DFT results

orthorhombic Ni2AlIn [Pmma] by PBEsol → atomic volume 15.3 Å^3/atom
orthorhombic SrCa2TeN4 [Pmn21] by vdW-DF-cx → heat of formation -0.58 eV/atom